DFT results

r2SCAN run on NaBi3O4Br2 (Amm2) finished: energy of formation = -1.4 eV/atom
PBEsol run on SrMg3Hg (P4/nmm) finished: density = 4.59 g/cm³, states at Fermi level = 0.45 per eV per atom
r2SCAN run on layered alpha-AlLiO2 finished: mean electron mass = 0.54 m_e
r2SCAN run on PbSr3O4 (R3m, no. 160) finished: volume = 17 Å³/atom
r²SCAN+rVV10 run on La5CsTe8 (C2/m, no. 12) finished: energy of formation = -1.8 eV/atom
r²SCAN+rVV10 run on monoclinic TbO2H finished: volume = 11 Å³/atom
r²SCAN+rVV10 run on ordered Rb0.5Na0.5ZnP (Pmma, no. 51) finished: lowest optical vibration = 32 cm⁻¹, highest vibration at Γ, with the longitudinal shift = 385 cm⁻¹, frequency of Na in step with its own copies = 105 cm⁻¹
r²SCAN+rVV10 run on AuNdSb2 (P4/nmm, no. 129) finished: energy of formation = -0.8 eV/atom
r²SCAN+rVV10 run on ScLiSe2 (R-3m, no. 166) finished: volume = 20 Å³/atom
PBE run on Ir2LaB2 (I4/mmm, no. 139) finished: volume = 16 Å³/atom
r²SCAN, averaged at 300 K run on zinc-blende ZnS finished: mean hole mass = 0.76 mₑ; vs expt.: hole mass 0.59 m_e (zincblende, 300 K)
r2SCAN run on L12 Pb3La finished: net moment = 0.0 μB/atom